[BLYP] orthorhombic iron diboride (FeB2) (space group #62), biaxially strained by -2% in the (010) plane: theoretical band gap = 0.36 eV
[revPBE] AlTaO4 (space group P2/c) (remark: doubtful: it includes the strain energy of another functional's geometry): formation energy per atom = -2.68 eV per atom
[GFN1-xTB (tight binding)] orthorhombic boron nitride (BN) (space group #42), -1.2% strain applied along the [100] axis (remark: doubtful): directionally averaged hole effective mass (harmonic mean) = 1.341 m_0
[rSCAN] NbRu2Co (space group P4/mmm): theoretical band gap = 0.00 eV